* orthorhombic Cd2BeSeTe2 (space group Imm2): DFT-PBEsol me* 0.10 m_e
* Ca2ZnAsSb (space group Cmc21): DFT (r2SCAN) (remark: doubtful) me* 0.30 m_e
* trigonal MgHgZn2S4 (space group P3m1): HSE03 me* 0.19 m_e
* monoclinic TaNb3N4 (space group Cm): r2SCAN+rVV10 me* 0.49 m_e
* Sn2PtS6 (space group C2/m): r2SCAN+rVV10 me* 0.46 m_e
* trigonal SrMg2S3 (space group P-3m1): DFT (LDA) me* 0.46 m_e
* tetragonal Hg2SiS4 (space group I-4): PBEsol+D3(BJ) me* 0.22 m_e
* Cd5PbS4Se2 (space group P3m1): DFT (r2SCAN) me* 0.26 m_e